Simulation summary

## Mn₃Ti₅Ge₄ (C2/m)
r2SCAN results
remark: doubtful: the cell and its end members may not have kept one structure
excess enthalpy over a mechanical mixture of I4/mmm Mn₂Ge and I4/mmm Ti₂Ge: -95.60 meV/atom

## MnTi₇Ge₄ (C2/m)
PBEsol results
remark: doubtful: the cell and its end members may not have kept one structure
excess enthalpy over a mechanical mixture of I4/mmm Mn₂Ge and I4/mmm Ti₂Ge: -72.88 meV/atom